Computed values

crystal & system & theory & remark & result \\
\hline
gas-phase reaction SiH2(NEt2)2 + NH3 → SiH2(NH2)(NEt2) + HNEt2 & - & ωB97M-V//PBE0-D3(BJ) & not checked against measurements & reaction enthalpy at 298 K 2.1 kJ/mol; Gibbs energy of reaction at 298 K and 1 bar -8 kJ/mol; Gibbs energy of reaction at 500 K and 1 bar -18 kJ/mol; Gibbs energy of reaction at 700 K and 1 bar -27 kJ/mol \\
gas-phase insertion Ni(tmeda)Cl2 + SiH2 → Ni(SiH2Cl)(tmeda)Cl & tmeda: tetramethylethylenediamine & PW6B95-D3(BJ)//ωB97X-D3(BJ) & the same calculation in ωB97M-V missed its lab check on transition metals' reaction enthalpies & reaction enthalpy at 298 K -216.3 kJ/mol \\